Calculated properties

Crystal & System & Theory & Remark & Minimum segregation energy over all sites, relative to a substitutional site in bulk Mo (negative if bound) [eV] \\
\hline
Ar impurity at the bcc-Mo Σ11(332)[1$\bar{1}$0] STGB & one solute atom per 0.93 nm² & RPBE & the same calculation in r2SCAN missed its lab check & -1.67 \\